DFT results

Task: estimate the r2SCAN result for intermetallic Y₅Zr in Cm.
Answer: number of 4d electrons per yttrium atom in filled states 2.1, occupied Y 4d band center relative to the Fermi level -1.09 eV, number of 4d electrons per zirconium atom in filled states 3.0 and occupied Zr 4d band center relative to the Fermi level -1.01 eV